Computed values

Calculations on HCHO* → HCO* + H* on Ru(0001) with 1.9 chd per nm² (1.59 nm² cell, chd: 1,3-cyclohexadiene) with harmonic transition-state theory on r²SCAN+rVV10//rev-vdW-DF2 (remark: the same calculation in rev-vdW-DF2 missed its lab check on clean surfaces' barriers; an adsorbed state may be short-lived) yield a log10 of the site-normalized backward rate constant in s⁻¹ at unit coverages, 300 °C of 7.1.
Calculations on the Pt–Ge complex (Pt_Si–Ge_Si) in diamond cubic silicon (Fd-3m, no. 227) (total spin moment of 0 μB in the +2 charge state and 1 μB in the +1 charge state) with r²SCAN (remark: the pair isn't bound at some charges; one charge would lose its carrier to a band; such energies were too low in their lab check) yield a vertical PL energy, conduction band electron captured by the defect at q = +2 of 0.77 eV.
Calculations on the Sn–C complex (Sn_In–C_P) in zinc-blende indium phosphide (F-43m, no. 216) (most stable configuration of each charge state) with HSE yield a relaxation volume of the defect with charge 0 of -23.5 Å³, a slope of the defect formation energy versus biaxial strain in the (001) plane (tensile positive) for charge state 0 of 95 meV/%, a minimum ∂E_form/∂ε over orientations, uniaxial tension along [110] with lateral relaxation, charge state 0 of 44 meV/% and a highest slope of formation energy vs. tensile strain among defect orientations, uniaxial stress along [110], charge 0 of 49 meV/%.
With r²SCAN, we obtain for an O atom (bonded to 4 In; 3.42 Å from the defect) at interstitial H (charge -1; as H on metal; nearest metals In at 1.8 Å, In at 2.1 Å, In at 2.8 Å, In at 3.1 Å and In at 3.2 Å) in amorphous InZnO_x (In/Zn = 5/1) (remark: such values missed their lab check; a learned potential made the glass; usually not the lowest form at this charge) a ¹⁷O quadrupolar coupling constant C_Q of 1.44 MHz and a η (EFG) of 0.68.
With r²SCAN, we obtain for a vacant Si site on the Si-terminated (101) facet of MoSi2 in the C11b structure (ideal surface with the energetically preferred termination) (remark: this method missed its lab check on pure metals' adatoms; this ideal face wouldn't be stable in equilibrium; may not be converged with the cell's size) a total activation energy of diffusion (E_form + E_mig) in the [010] direction, stoichiometric crystal at 300 °C of 2.73 eV and an Arrhenius activation energy for diffusion (formation + migration) at right angles to [010], stoichiometric material at 300 °C of 3.14 eV.
Calculations on a Si atom (bonded to 2 H and N, and to 2 O of the surface) of intact adsorbed SiH3(NiPr2) on hydroxylated m-ZrO2(-111) at a bridging OH coverage of 4.5 nm⁻² (coverage 0.75 × 10¹⁴ cm⁻²) with r²SCAN+rVV10 (remark: a bond of the surface opens) yield a shortest Si-H bond distance of 1.50 Å, a Si-H bond length (max) of 1.64 Å, a bonded Si–N distance of 1.78 Å, a d_min(Si_ads–O_surf) of 1.81 Å, a longest Si–O bond length to the surface of 1.83 Å and a vertical offset Δz from the highest non-H atom of the pre-adsorption surface of 0.8 Å.
With r²SCAN+rVV10, we obtain for zinc and titanium co-doped zinc blende Al0.67Sc0.33N, 8.33 at.% Zn and 8.33 at.% Ti on the cation sublattice (fully relaxed, single Al24Sc16Ti4Zn4N48 SQS) a cell volume per cation of 23.80 Å³.
With ωB97X-D3(BJ), we obtain for the vapor-phase conversion of RuH2(PF3)3 into RuH2(NH2)2(PF3)3 via N2H4 oxidative addition a Hirshfeld stockholder charge of the first reactant's ruthenium atom of 0.06 e, a reacting N–N bond distance in reactant 2 of 1.42 Å, an order of the reacting nitrogen-nitrogen bond in the second reactant from Mayer analysis of 1.08 and a net atomic charge of the reacting N in reactant 2 by Hirshfeld partitioning of -0.23 e.
Calculations on the reaction Rh(acac)(cod)* → Rh(cod)* + acac* on Rh(211) (acac: acetylacetonate, cod: 1,5-cyclooctadiene) with optB88-vdW//rev-vdW-DF2 (remark: the same calculation in rev-vdW-DF2 missed its lab check; the barrier may be too low, as DFT didn't follow the whole path) yield an intrinsic activation energy of the surface step, from the adsorbed reactant of 0.22 eV and a transition-state energy relative to the gas-phase reactant of -3.24 eV.
With PBE0-D3(BJ)/SMD//B3LYP-D4, we obtain for HF attack on a SiF3-OSiH3 cluster representing SiO2 with Si–O bond rupture in aqueous medium (etchant 1 mol dm⁻³, 1 additional explicit solvent water, associative mechanism) (remark: this method missed its lab check) a free energy of the pre-reaction complex with respect to the isolated reactants at 25 °C of 22.9 kJ/mol, a Gibbs free energy of the first transition state (Si-F bond formation and H transfer) relative to the separated reactants at 25 °C of 36.1 kJ/mol, a relative Gibbs energy of intermediate 1 (adduct, 25 °C, separated reactants = 0) of 32.7 kJ/mol, a TS2 free energy referenced to the free reactants (H-transfer step, T = 25 °C) of 66.2 kJ/mol and a G_rel of the product complex (25 °C, reference: infinitely separated reactants) of 24.6 kJ/mol.
With DD-RSH-CAM, we obtain for Cd on Be's site in wurtzite BeO (P63mc) (remark: a charge may not be stable) a zero-phonon energy for hole capture at a centre of charge -1 of 9.65 eV, a Franck–Condon shift for hole capture at charge -1 of 1.32 eV, an average phonon energy ⟨ħω⟩ for hole trapping at a defect of charge -1 of 99 meV, a lower limit of the Huang-Rhys parameter for hole capture at q = -1 of 13.4, a classical barrier for nonradiative hole capture in charge state -1 of 13.14 eV and a photoluminescence peak energy for radiative recombination of a valence-band hole with the defect in charge state -1 of 8.33 eV.
With rev-vdW-DF2, we obtain for ZyALD (CpZr(NMe2)3) on clean Al(111) (associative (non-dissociative) adsorption at 0.91 nm⁻²) (remark: the same calculation in r2SCAN+rVV10 missed its lab check; partly dissociated, with a bond stretched by over 18%) a binding energy to the surface (negative if bound) of -1.25 eV.
With r²SCAN on HSE06 geometries, we obtain for Si on La's site next to Y on La's site in hexagonal La2O3 (P-3m1) (charge 0, spin 1/2, about Cs symmetry, nucleus: Si with 4 O at 1.64 to 1.68 Å, 1 Y at 3.19 Å and 2 La at 3.24 Å, part of the defect, 3.19 Å from the atom with the most spin) (remark: this charge is never the stable one) an integrated spin magnetization in the atom's Voronoi volume of 0.004 electrons.
Calculations on Se on As's site next to a vacancy of Ga in zinc-blende GaAs (F-43m) (charge -1, spin 1/2, about Cs symmetry, nucleus: As with 3 Ga at 2.43 to 2.47 Å, with the most spin, mean of 2 alike) with r²SCAN on HSE06 geometries (remark: probably depends on the cell's size) yield an eQV_zz/h at the ⁷⁵As nucleus of 38.2 MHz and an integrated spin magnetization in the atom's Voronoi volume of 0.238 electrons.
Calculations on a primary F recoil in aluminum fluoride (176-atom α-AlF3 supercell at 0 K, knock-on atom bonded to 2 Al, direction [-0.74 -0.26 1 0.58], angle to nearest bond 97°, miss distance 0.1 Å at the F atom 2.9 Å ahead) with r²SCAN molecular dynamics (remark: not checked against measurements; from the kinematics of one head-on collision with a free atom) yield an E_min of H ions to transfer Ed (any surviving defect) of 124 eV, an E_min of He ions to transfer Ed (any surviving defect) of 41.2 eV, an E_min of B ions to transfer Ed (any surviving defect) of 25.6 eV, an E_min of F ions to transfer Ed (any surviving defect) of 23.7 eV, an E_min of Ar ions to transfer Ed (any surviving defect) of 27.1 eV and an E_min of As ions to transfer Ed (any surviving defect) of 36.7 eV.
With r²SCAN, we obtain for an O atom (bonded to 3 Ga; to 4 Ga without the defect; 2.82 Å from the defect) at an O vacancy holding one H (charge -1; as H on metal; the missing O was bonded to 3 Ga and 1 Zn; nearest metals Ga at 1.6 Å, Ga at 1.7 Å, Ga at 2.3 Å, Zn at 2.6 Å and Ga at 3.4 Å) in amorphous GaZnO_x (Ga/Zn = 5/1) (remark: such values missed their lab check; a learned potential made the glass; metals trap two of the electrons) a ¹⁷O quadrupolar coupling constant C_Q of -3.60 MHz and a η (EFG) of 0.71.
With r²SCAN, we obtain for the O–Al complex (O_i–Al_Y) in cubic yttrium oxide (charge -2, C1 symmetry, local vibrational mode: the 2nd highest of 5, mainly a stretch of O-Al) (remark: its lab check passed, but had no case like this) a harmonic isotopic shift on replacing ¹⁶O with ¹⁸O at a site 1.79 Å from the defect's Al of -23.6 cm-1.
With r²SCAN+rVV10, we obtain for a Pca2_1 HfO2 (001) slab in vacuum (6 cation layers) (c-axis polar slab, 1×2 periodicity, 2 × (OH⁻ on the positive, H⁺ on the negative face), 1 Al_Hf and 1 F_O per 52 Å² cell, dopants in the film's middle layers) (remark: not checked against measurements) a mean effective co-ordination number of aluminum of 4.8 and an average cation coordination of F of 2.
Calculations on an O atom (bonded to 3 In and 1 Ga; 2.49 Å from the defect) at an O vacancy holding one H (charge -1; as H on metal; the missing O was bonded to 3 In and 1 Ga; nearest metals In at 1.6 Å, Ga at 1.7 Å, In at 2.4 Å, In at 2.4 Å and Ga at 3.6 Å) in amorphous InGaO_x (In/Ga = 1/1) with r²SCAN (remark: not checked against measurements; a learned potential made the glass; metals trap two of the electrons, and in HSE06 such forms are almost never as stable as charge +1; without the cell's charged background, about 0.2 eV higher per unit of positive charge; with the core hole its sign may differ) yield an initial-state chemical shift of the O 1s binding energy from its mean in the defect-free film of 0.41 eV and a change in the atom's initial-state O 1s binding energy on introducing the defect of -0.23 eV.
With r²SCAN+rVV10, we obtain for a shorted capacitor of monoclinic (P21/c) ZrO2 (001) between O-ended RuO2(100) electrodes (8 cation planes thick, clamped to the polar phase's lattice, twofold axis a along the polar phase's long axis, rutile RuO2 strained to fit the film, abrupt single-domain model, at the narrower of its two interfaces) (remark: not checked against measurements; an electrode reconstructed; the film reconstructed here) a d_int (last cation plane of the film to first plane of the electrode) of 1.79 Å, an electrode rumpling (first atomic layer) of 0.80 Å, a Bader charge per unit area of the electrode half nearer the interface of -1.26 e/nm², an avg. Bader charge, outermost film O of -1.16 e and a maximum height of the film's O atoms above its outermost cation plane of 1.44 Å.
With r²SCAN+rVV10//rev-vdW-DF2, we obtain for the reaction Hf(N(CH3)2)3(NH2)* → Hf(N(CH3)2)3(NH)* + H* on Hf/N-terminated HfN(100) (remark: the same calculation in rev-vdW-DF2 missed its lab check) an intrinsic activation energy of the surface step, from the adsorbed reactant of 1.30 eV.
With rev-vdW-DF2, we obtain for an ordered monolayer of the aminosilane C16H37NSi (O-H* + R-SiMe2(NMe2) → O-SiMe2R* + HNMe2, R = dodecyl) on hydroxylated wurtzite ZnO(0001), with 5.6 bridging OH per nm² (molecular coverage 2.77 nm⁻², 1 per periodic cell) (remark: this kind of calculation missed its lab check; the polar slab has an unscreened field; such tilts were far too large) a chain tilt θt away from the perpendicular to the surface of 56 deg.
With optB88-vdW//rev-vdW-DF2, we obtain for the reaction Si3H8* → SiH3SiHSiH3* + H* on Si-terminated CoSi2(111) precovered with 1.3 iPr-amd per nm² (1.49 nm² cell, iPr-amd: N,N'-diisopropylacetamidinate) (remark: not checked against measurements; an adsorbed state may be short-lived) a ΔEr (each adsorbed species calculated separately) of -0.69 eV.
With LAK on r²SCAN geometries, we obtain for an O atom (bonded to 3 In and 1 Zn; 3.50 Å from the defect) at interstitial H (charge -1; as H on metal; nearest metals In at 1.8 Å, In at 2.8 Å, Zn at 2.9 Å, Ga at 3.2 Å and In at 3.2 Å) in amorphous indium gallium zinc oxide with an atomic ratio of In:Ga:Zn = 10:1:1 (remark: such values missed their lab check; a learned potential made the glass; usually not the lowest form at this charge; includes a lasting rearrangement of the glass) a ¹⁷O quadrupolar coupling constant C_Q of 2.39 MHz.
Calculations on Ga on Hf's site next to Y on Hf's site in HfZrO4 (Pc) (polar orthorhombic phase, Hf and Zr in alternate (001) planes, charge -1, spin 1/2, about C1 symmetry, nucleus: Zr with 7 O at 2.02 to 2.27 Å, 2.27 Å from the atom with the most spin) with DD-PBE0 on HSE06 geometries (remark: a lower, rearranged state exists) yield a ⁹¹Zr nuclear quadrupole coupling constant (NQCC) of -34.7 MHz and an integrated spin magnetization in the atom's Voronoi volume of -0.008 electrons.
With r²SCAN+rVV10, we obtain for the reaction Zr-O + H2 → Zr-H + H-O of one molecule with one Zr-O bond in amorphous Zr2Al2O7 (at one 2.16 Å bond picked as typical, with the attacked Zr bonded to 6 O, and the leaving O to 1 Al and 2 Zr at angles of 117° and 125° to the bond) (remark: not checked against measurements; a learned potential made the glass; the search is unsure in glasses with a metal) an encounter complex energy relative to the infinitely separated molecule and glass of 0.85 eV.
Calculations on the band of the symmetric N-C stretch of CH3 bonded to N (2 modes per cell) at the reacting site before the step O-H* + O-Hf(C5H5)(NMe2)2* → (O)2Hf(C5H5)(NMe2)* + HNMe2 (earlier: HfCp(NMe2)3 binds at O-H and loses NMe2 as HNMe2) on amorphous SiO2 with a surface OH density of 4.1 nm⁻² (1.5 nm² surface cell) with r²SCAN+rVV10 (remark: such values missed their lab check in r2SCAN+rVV10; one small patch, and a learned potential made the glass) yield a mean harmonic wavenumber weighted by IR intensity of 943 cm-1 and a harmonic frequency with H replaced by D of 821 cm-1.
With HISS, we obtain for O_i near the o-Hf0.5Zr0.5O2(100)/a-SiO2 interface (1.6 Å into the orthorhombic Hf0.5Zr0.5O2 from interface 2, bonded to 2 Hf + 1 O + 1 Zr at charge +2, bonded to 1 Hf + 2 Zr at charge -2) (remark: one site in one model; the same calculation in HSE06 missed its lab check) a position of the +1/0 level above the valence-band top of orthorhombic Hf0.5Zr0.5O2 of 1.48 eV.
With G0W0@ωB97X-D3(BJ)//ωB97X-D3(BJ), we obtain for gaseous MnOCl2 (name: dichlorooxomanganese) (remark: not checked against measurements) an electron binding energy of occupied level 13, numbered downward from the highest with degenerate levels taken together of 14.2 eV, an electron binding energy of occupied level 14, numbered downward from the highest with degenerate levels taken together of 14.7 eV, an electron binding energy of occupied level 15, numbered downward from the highest with degenerate levels taken together of 14.9 eV, an electron binding energy of occupied level 16, numbered downward from the highest with degenerate levels taken together of 15.1 eV, an electron binding energy of occupied level 17, numbered downward from the highest with degenerate levels taken together of 15.1 eV and an electron binding energy of occupied level 18, numbered downward from the highest with degenerate levels taken together of 15.5 eV.
With PW6B95-D3(BJ)//ωB97X-D3(BJ), we obtain for the gas-phase ligand exchange Hf(N(CH3)2)4 + AlCl3 → Hf(N(CH3)2)3Cl + Al(N(CH3)2)Cl2 (remark: not checked against measurements) a reaction enthalpy ΔHr (298 K) of -67.8 kJ/mol.
With harmonic transition-state theory on RPBE//rev-vdW-DF2, we obtain for Mo(CH2CHCHCH2)3* → Mo(CH2CHCHCH2)2(CH2CHCCH2)* + H* on Mo(110) precovered with 9.1 NH/nm² (supercell area of 1.75 nm²) (remark: the layer has a lower arrangement that the search missed; any barrier to entering the layer is left out; may be too fast, as any rise to the separated fragments isn't counted) a log10 of the unblocked reaction probability per gas-surface encounter at 300 °C (no blocking by the layer) of -15.5.
With r²SCAN, we obtain for an In atom (with a share of the trapped electrons; neighbours O at 2.17, 2.21, 2.22, 2.23 and 2.30 Å; nearest metal Ga at 2.84 Å; 1.88 Å from the defect) at an O vacancy (charge 0; the missing O was bonded to 1 In and 2 Ga; nearest metals Ga at 1.5 Å, In at 1.9 Å, Ga at 2.4 Å, Ga at 3.3 Å and Ga at 3.7 Å) in amorphous In-Ga-Zn oxide (In:Ga:Zn = 2:3:1) (remark: not checked against measurements; a learned potential made the glass; with the core hole its sign may differ) an initial-state chemical shift of the In 1s binding energy from its mean in the defect-free film of -0.05 eV and a change in the atom's initial-state In 1s binding energy on introducing the defect of 0.47 eV.